Computed values

Ga2 N1 P1 in #156 was studied in PET-OMAD-S (machine-learned potential), where its mean atomic volume equals 15.5 Å³/atom. Ga2AlAs3 in P3m1 was studied in CHGNet 0.3.0 (machine-learned potential), where its mean atomic volume equals 23.7 Å³/atom. Within DFT (r2SCAN), Pb$_2$FeHgO$_4$ (lead iron mercury oxide) in #123 is found to have a net spin moment of 0.44 Bohr magnetons per atom. Within DFT-PBE, W3MoO12 in P4mm (-0.8% biaxial strain in the (001) plane) is found to have a lattice constant a of 5.306 Å, a lattice constant c of 8.128 Å, a density of 6.092 g cm⁻³, a mean NN distance of 1.823 Å, a shortest W nearest-neighbour distance of 1.747 Å and a distance from W to its farthest first-shell neighbor of 1.906 Å. Within DFT (LDA), Sb2 Se1 Te1 in #156 (remark: doubtful: it includes the strain energy of another functional's geometry) is found to have a ΔH$_f$ of -0.11 eV atom⁻¹. A two-dimensional crystal of In2 S1 Se1 was studied in PBE+D3, where its in-plane ⟨Y$_{2D}$⟩ equals 50.76 N/m. the Li-Ag compound Li$_3$Ag in #225 was studied in DFT-PBEsol, where its near-Fermi-level density of states (DOS, window half-width ≈ 0.2 eV) equals 0.374 states/eV per atom, its mean Fermi speed equals 7.494 10⁵ m/s, its Voigt–Reuss–Hill shear modulus equals 8.24 GPa, its Hill Young's modulus E$_H$ equals 22.55 GPa, its second-order elastic constant C$_{11}$ equals 30.13 GPa and its second-order elastic constant C$_{12}$ equals 27.53 GPa. Within PBE+D3(BJ), B2 N1 P1 in #35 is found to have a mean atomic volume of 12.6 Å³/atom. SnZnO$_2$ (tin zinc oxide) in #99 was studied in r2SCAN+rVV10, where its density equals 5.382 g cm⁻³, its mean NN distance equals 2.045 Å, its lattice constant a equals 3.820 Å, its lattice constant c equals 4.569 Å and its ⟨d$_{NN}$⟩ (Zn site, 4-fold coordination) equals 1.994 Å. BiScO3 in P3m1 (on the lattice of LuScO3) was studied in DFT-PBE, where its second-order elastic constant C$_{33}$ equals 243.5 GPa and its second-order elastic constant C$_{44}$ equals 106.2 GPa. Co3 Ge1 S2 Sn1 in #166 (spins alternating (0001) planes) was studied in DFT-PBEsol, where its near-Fermi-level density of states (DOS, window half-width ≈ 0.4 eV) equals 0.577 states/eV per atom, its largest atomic spin magnetic moment equals 0.000 μB and its energy relative to the ferromagnetically initialized state equals 1.32 meV per Co atom. NbWSe$_4$ (niobium tungsten selenide) in #164 (-2.4% biaxial strain in the (0001) plane) was studied in r2SCAN+D3(BJ), where its mean atomic volume equals 20.4 Å³/atom.